When the band of the O-H stretch of hydrogen-bonded OH bonded to Si (one mode per cell) at the reacting site after the step O-H* + HfCl4 → O-HfCl3* + HCl on a-SiO₂ terminated by OH at an areal density of 4.1 nm⁻² (1.5 nm² cell) is calculated with r2SCAN+rVV10 (remark: such values missed their lab check in r2SCAN+rVV10; one small patch, and a learned potential made the glass; the product may have lower forms; rough for a hydrogen-bonded group), the 0→1 transition wavenumber (Morse oscillator estimate) is 3294 cm^-1.
When the band of the antisymmetric N-H stretch of weakly hydrogen-bonded NH2 bonded to Si (2 modes per cell) at the reacting site before the step N-H* + SiMe2(NMe2)2 → N-SiMe(NMe2)2* + CH4 on β-Si₃N₄(0001) with 6.0 NH₂/nm² and 6.0 NH/nm² (1.5 nm² cell) is calculated with r2SCAN+rVV10 (remark: such values missed their lab check in r2SCAN+rVV10; rough for a hydrogen-bonded group), the 0→1 transition wavenumber (Morse oscillator estimate) is 3442 cm^-1.